According to HSE06 ΔSCF on r2SCAN+rVV10 geometries, a surface Ti atom (bonded to 6 O; 1.5 Å below the adsorbate-free surface's top heavy atom) beside intact adsorbed MoF6 on (001)-oriented anatase TiO2 after surface hydroxylation (4.7 × 10¹⁴ terminal OH groups/cm²) (coverage 0.78 per nm²) (remark: its lab check passed, but had no case like this; the real surface's full reconstruction is left out; its calibration, in a metal, may not carry over; at best metastable, as a reacted form is lower; less sure for a transition metal in a compound) has a Ti 2p3/2 core ionization energy (relative to the vacuum level of the surface with no adsorbate, calibrated using one experimental peak) of 463.75 eV.